| Compound | Space group | System | Theory | Result | lab value |
|---|---|---|---|---|---|
| orthorhombic PtSi | - | (111) face | r²SCAN | surface energy 1.36 J/m² | - |
| Co3PdO6 | P2/m | - | r²SCAN | bulk modulus 222 GPa | - |
| Cu2SiS3 | Cc | temperature: 300 | Boltzmann equation in PET-MAD, on a structure that the potential relaxed and DFT didn't | share of the lattice thermal conductivity that is tunnelling between modes at 300 K by the Boltzmann equation in a learned potential 6.53 %; share of the heat-carrying phonons' scattering that is by four-phonon collisions at 300 K by the Boltzmann equation in a learned potential 12.6 %; free path beyond which half of the heat is carried at 300 K by the Boltzmann equation in a learned potential 68.5 nm; lattice thermal conductivity along a at 300 K by the Boltzmann equation in a learned potential 3.23 W/(m K); lattice thermal conductivity along b at 300 K by the Boltzmann equation in a learned potential 2.28 W/(m K); lattice thermal conductivity along c at 300 K by the Boltzmann equation in a learned potential 3.11 W/(m K) | thermal conductivity = 1.2 W/(m K) (low-temperature allotrope, polycrystal, 298 K) |
| YMg2In3 | Pmmm | spin-orbit: if heavy | r2SCAN with the coupling to phonons | Sommerfeld coefficient γ in r2SCAN, with any correction for spin-orbit coupling 10.69 mJ/(mol K²) | - |
| Co3Se4 | C2/m | - | r2SCAN+rVV10 | net magnetic moment 0.00 μB per atom | - |
| Mg2SiO4 | Cmc21 | - | Meep, on r2SCAN with the gap of HSE06 | wire-grid extinction ratio at 193 nm 0.0 dB; wire-grid transmittance at 193 nm 96 % | - |
| Mg2CdZnS4 | I-42m | temperature: 300 | Boltzmann equation in PET-MAD, on a structure that the potential relaxed and DFT didn't | share of the lattice thermal conductivity that is tunnelling between modes at 300 K by the Boltzmann equation in a learned potential 1.00 %; share of the heat-carrying phonons' scattering that is by four-phonon collisions at 300 K by the Boltzmann equation in a learned potential 9.0 %; free path beyond which half of the heat is carried at 300 K by the Boltzmann equation in a learned potential 136.8 nm; lattice thermal conductivity along a at 300 K by the Boltzmann equation in a learned potential 11.56 W/(m K); lattice thermal conductivity along b at 300 K by the Boltzmann equation in a learned potential 11.56 W/(m K); lattice thermal conductivity along c at 300 K by the Boltzmann equation in a learned potential 8.29 W/(m K) | - |
| Rh2Sr3O7 | I4/mmm | - | r²SCAN | resistivity times mean free path 20.1 10⁻¹⁶ Ω m²; resistivity times mean free path, along the best axis 13.5 10⁻¹⁶ Ω m²; spin polarisation of the current, negative for the minority spin -58 % | - |
| K2Hf2S5 | C2/c | - | r2SCAN+rVV10 | density 4.25 g/cm³; energy above competing phases 50 meV/atom; cohesive energy 5.13 eV/atom | - |
| NaCl-type NaBr | - | - | r2SCAN+rVV10 | bulk modulus 24 GPa | bulk modulus = 20.5 GPa |
| Mn2FeGe3 | Cmmm | - | phonons alone in PBEsol, with the spins held in order, at 300 K | phonon-limited mean free path of electrons at 300 K 12.3 nm; phonon-limited resistivity at 300 K 12.25 μΩ cm | - |
| HfScN2 | I41/amd | (001) face | r²SCAN | surface energy 1.59 J/m² | - |
| ZnHg2Se3 | Imm2 | temperature: 300 | Boltzmann equation in r2SCAN+rVV10 | mean width of the phonons, as a share of their frequency, in r2SCAN with dispersion forces at 300 K 7.5 %; share of the lattice thermal conductivity that is tunnelling between modes in r2SCAN with dispersion forces at 300 K 16.07 % | - |
| CoPrSb2 | P4/nmm | - | r²SCAN | density 7.64 g/cm³; energy above competing phases 88 meV/atom; states at Fermi level 0.39 per eV per atom | - |
| CoFe14Si | Cmmm | (001) face | r²SCAN | surface energy 2.38 J/m² | - |
| VAcO4 | P21/c | - | Meep, on r2SCAN+rVV10 with the gap of HSE06 | wire-grid extinction ratio at 193 nm 24.5 dB; wire-grid transmittance at 193 nm 34 % | - |